formula, space group, theory, remark, result
MgSnSi2O6, C2/c, r2SCAN meta-GGA, -, ΔE_f -2.63 eV atom⁻¹
CaSnTeO6, P-31c, r²SCAN shifted to the HSE06 gap, -, long-wavelength index of refraction 1.81; high-frequency relative permittivity 3.28; RI at 589 nm 1.84; double refraction at long wavelengths 0.061; birefringence (λ = 589 nm) 0.063; Abbe number 46
YMnCoC2, I-4m2, r2SCAN meta-GGA, "With all its spins parallel, the crystal lies 6.6 meV per spin above this order in r2SCAN, which is far less than in the model. So its spins don't follow the model, and none of these values can be relied on", site-averaged Mn spin moment (incl. induced contributions) 0.96 μB; site-averaged Co spin moment (incl. induced contributions) 0.21 μB
Y4Ga2S, C2/m, r2SCAN meta-GGA, -, average Bader volume of Y 19.4 Å³; average Bader volume of Ga 33.8 Å³; average Bader volume of S 27.3 Å³